crystal & space group & method & formation energy [eV atom⁻¹] & experimental value \\
\hline
Sr$_{2}$GaRuO$_{6}$ & C2/m & r2SCAN meta-GGA & -2.29 & - \\
Sb2TeS2 & R3m & optB86b-vdW & -0.23 & - \\
LaZnGa & P6$_{3}$mc & r2SCAN+rVV10 & -0.62 & - \\
TlSe-type InGaSe$_{2}$ & - & r2SCAN+rVV10 & -0.58 & - \\
AgSn$_{2}$P & R-3m & r2SCAN meta-GGA & 0.09 & - \\
Ca$_{3}$In$_{2}$O$_{6}$ & I4/mmm & HSE06 hybrid DFT & -2.17 & - \\
Mg$_{2}$VO$_{4}$ & I4$_{1}$/amd & r2SCAN meta-GGA & -2.81 & - \\
La$_{3}$IrO$_{7}$ & Cmcm & r2SCAN meta-GGA & -2.86 & - \\
PbNiF6 & R-3 & HSE06 hybrid DFT & -2.15 & - \\
Co$_{19}$Si$_{8}$B$_{4}$ & C2 & r2SCAN meta-GGA & -0.33 & - \\
Ag$_{2}$HgGeSeS$_{3}$ & Pc & r2SCAN meta-GGA & -0.28 & - \\
LuCu4Al7O16 & P2/m & r2SCAN+U & -2.61 & - \\
Sc$_{2}$In$_{4}$O$_{9}$ & P-3c1 & r2SCAN+U & -2.57 & - \\
Pr$_{2}$ScSi$_{2}$ & P4/mbm & r2SCAN meta-GGA & -0.76 & - \\
Hg$_{4}$In$_{5}$Se & R-3m & r2SCAN+rVV10 & -0.14 & - \\
Ti$_{4}$SnO$_{10}$ & P4$_{2}$/mnm & r2SCAN+rVV10 & -3.07 & - \\
TlPaO$_{3}$ & Pm-3m & r2SCAN meta-GGA & -2.95 & - \\
WZn3 & Pm-3m & r2SCAN meta-GGA & 0.11 & - \\
Lu3NbO7 & C2221 & r2SCAN meta-GGA & -3.59 & - \\
PrMg$_{6}$Si$_{2}$ & P4/mmm & r2SCAN meta-GGA & -0.25 & - \\
Y$_{2}$SiTe & Cmcm & HSE06 hybrid DFT & -1.22 & - \\
beta-ZrNBr & - & optB86b-vdW & -1.79 & - \\
Zr32SiTe31 & Cm & r2SCAN meta-GGA & -0.99 & - \\
wurtzite CoO & P63mc & HSE06 hybrid DFT & -1.49 & CoO (Fm-3m): formation enthalpy -56.9 kcal/mol (298 K) \\
Ta$_{2}$Cr$_{2}$C$_{3}$ & C2/m & DFT (PBEsol) & -0.47 & - \\
V$_{2}$InC & P6$_{3}$/mmc & DFT (PBEsol) & -0.43 & - \\
KCuPdSe5 & P21/m & r2SCAN meta-GGA & -0.50 & - \\
NaGaTe2 & I4/mcm & HSEsol & -0.70 & - \\
BaW$_{2}$O$_{6}$ & C2/m & r2SCAN meta-GGA & -2.55 & - \\
Ru$_{5}$ZnGe$_{4}$ & P4/mmm & r2SCAN meta-GGA & -0.20 & - \\
VW$_{2}$O$_{8}$ & C2/m & r2SCAN+rVV10 & -2.30 & - \\
Cs2HgNiCl6 & I4/mmm & r2SCAN+rVV10 & -1.56 & - \\